Computed values

## amorphous InGaZnO4 generated with a cooling rate of 3 K/ps, O atom (neighbours Ga at 1.83 Å (which has 4 O), Ga at 1.85 Å (4 O), Zn at 1.97 Å (4 O)), defect-free, quenched sample 3, 1 eV broadening, energy scale calibrated to ZnO's measured peak
LAK with a full core hole on r2SCAN geometries results
remark: such values missed their lab check; a learned potential made the glass
X-ray absorption onset E_onset at the O K edge (0.25 Mb criterion): 532.79 eV
O K-edge XAS intensity-weighted average energy (IWAE, 528–548 eV): 538.70 eV
O K-edge XANES peak energy (peak 1 of 3): 535.1 eV
hν at the 2nd of 3 O K-edge absorption maxima: 542.2 eV
energy position of peak 3 of 3 in the O K-edge absorption spectrum: 545.0 eV

## amorphous indium zinc oxide with an atomic In:Zn ratio of 1:1, O atom (neighbours In at 2.11 Å (which has 5 O), In at 2.13 Å (6 O), In at 2.22 Å (5 O)), defect-free, quenched sample 4, 1 eV broadening, energy scale calibrated to ZnO's measured peak
r2SCAN with a full core hole results
remark: such values missed their lab check; a learned potential made the glass
X-ray absorption onset E_onset at the O K edge (0.25 Mb criterion): 531.25 eV
O K-edge XAS intensity-weighted average energy (IWAE, 528–548 eV): 538.03 eV
O K-edge XANES peak energy (peak 1 of 4): 532.8 eV
hν at the 2nd of 4 O K-edge absorption maxima: 535.4 eV
energy position of peak 3 of 4 in the O K-edge absorption spectrum: 540.7 eV
E_peak (O K-edge XAS, peak 4 of 4): 543.9 eV